| Crystal | Symmetry | System | Functional | Seebeck coefficient at 300 K (doping 1e+18 per cm³) [μV/K] | Seebeck coefficient at 300 K (doping 1e+19 per cm³) [μV/K] | Seebeck coefficient at 300 K (doping 1e+20 per cm³) [μV/K] | Seebeck coefficient at 300 K (doping 1e+21 per cm³) [μV/K] |
|---|---|---|---|---|---|---|---|
| Ba2CaSnTe4 | P2/m | electrons | HSE06 with spin–orbit coupling | -490 | -295 | -123 | -37 |